Simulation summary

Mo4STe7 [P3m1] / rev-vdW-DF2 / unit-cell parameter a 3.486 Å / lattice parameter c 27.71 Å
BeSnP₂, (110)-cut slab, film thickness ~10 Å, plane indexed on the ordered lattice / PBEsol / IP 5.2 eV
SnGe₇ [Amm2], neutral Ge vacancy (V_Ge) (site 3 of 5), 32-atom host supercell / GFN1-xTB (tight binding) / density of states within about 0.4 eV of the Fermi energy 0.236 states/eV per atom
Al₂PAs [P3m1], neutral As on the P site (As_P), (0001)-oriented, in-plane biaxial strain of +1.2%, supercell size 36 atoms / PW91 / calculated HOMO-LUMO gap 1.689 eV